| Formula | Symmetry | System | Functional | Result |
|---|---|---|---|---|
| AuCu3-type ThSn3 | Pm-3m, no. 221 | 119Sn Mössbauer spectroscopy | r2SCAN | isomer shift against CaSnO3 or SnO2 (Sn) 2.36 mm/s; quadrupole splitting (Sn) -1.72 mm/s; field gradient Vzz (Sn) 20.8 ×10²¹ V/m²; field gradient's asymmetry (Sn) 0.00 |
| C12H8FeMoN2O4 | P21/m | - | r²SCAN+rVV10 | electron density of states mass 8.2 m_e; effective density of conduction states at 300 K 5.9e+20 per cm³; distance to the next conduction band of its spin 0.00 eV; distance to the conduction bottom of the other spin 0.18 eV; hole mass 4.4 m_e; hole density of states mass 3.2 m_e |
| Na5Al(PO4)2F2 | P-3, no. 147 | - | r2SCAN | shear modulus 45.3 GPa; Young's modulus 113 GPa; Poisson ratio 0.25; density 2.97 g/cm³; hydrostatic bulk modulus 75.0 GPa; universal anisotropy index 0.07 |
| Rb2PrPmSe4 | P2/m | - | r²SCAN+rVV10 | volume 32.2 Å³ per atom |
| RhMoO4 | I41md, no. 109 | - | r²SCAN+U | mean spins with what they induce (Mo) 1 μB |
| CrPdAl2 | P4/mmm, no. 123 | - | r2SCAN | absorption of a small sphere in water (400 to 700 nm) 13 μm²/μm³; absorption of a small sphere in water (700 to 1350 nm) 6.6 μm²/μm³ |
| SrCaAsBr | R3m, no. 160 | - | r²SCAN+rVV10 | volume 30.2 Å³ per atom |
| La3Cu8Ga3 | C2/m, no. 12 | - | r2SCAN | mean Bader basin volume (La) 21.6 Å³; mean Bader basin volume (Cu) 16.2 Å³; mean Bader basin volume (Ga) 18.3 Å³ |
| KSnPS4 | P21/c, no. 14 | - | r²SCAN with spin–orbit coupling | r2SCAN gap with the coupling 2.10 eV |
| ZrTiCo11 | Imm2 | - | r2SCAN | magnetic moment 1.36 μB per atom |
| Rb2KUBr8 | P2/m | - | r²SCAN+U | effective density of valence states at 300 K 3.6e+20 per cm³; distance to the next valence band of its spin 0.34 eV; distance to the valence top of the other spin 0.01 eV |
| RbUO3Br | P21/m, no. 11 | - | r²SCAN with spin–orbit coupling | r2SCAN gap with the coupling 1.63 eV |